Calculated properties

DFT (r2SCAN) run on AlNbTa₁₄ (space group Cmmm, no. 65) finished: absorption cross section per unit volume of a small sphere in water from 400 to 700 nm = 17 μm²/μm³, absorption cross section per unit volume of a small sphere in water from 700 to 1350 nm = 4.0 μm²/μm³
DFT (r2SCAN) run on CaIn₄Y₅ (space group P4/mmm, no. 123) finished: heat of formation = -0.46 eV/atom
r2SCAN+U run on Ba₃MnO₁₅Ta₄ (space group P4/mbm, no. 127) finished: electron effective mass for density of states calculations = 3.2 mₑ, CB effective density of states at 300 K = 1.4e+20 per cm³, energy offset of the next same-spin conduction band = 0.00 eV, effective mass of holes = 11 mₑ, hole DOS mass mdh = 12 mₑ, Nv at 300 K = 1e+21 per cm³
r2SCAN+rVV10 run on SeSr₃Te₂ (space group P-3m1, no. 164) finished: me* (∥ ab) = 0.37 mₑ, electron m* (∥ c) = 0.38 mₑ
DFT (r2SCAN) run on B₂RhRuY (space group I-4m2, no. 119) finished: D(EF) = 0.13 per eV per atom
DFT (r2SCAN) run on Cr₂Cs₃O₈Rb (space group P-3m1, no. 164) finished: average volume per atom = 21.1 Å³ per atom
r2SCAN+rVV10 run on C₁₆H₈Br₄I₃S₁₂ (space group P-1, no. 2) finished: ⟨q_Bader⟩(C) = -0.22 e, ⟨q_Bader⟩(H) = 0.09 e, ⟨q_Bader⟩(S) = 0.27 e, ⟨q_Bader⟩(I) = -0.22 e, ⟨q_Bader⟩(Br) = 0.06 e
hybrid DFT (HSE06) run on CaF₄Sr (space group P4/mmm, no. 123) finished: theoretical VBM–CBM gap = 9.05 eV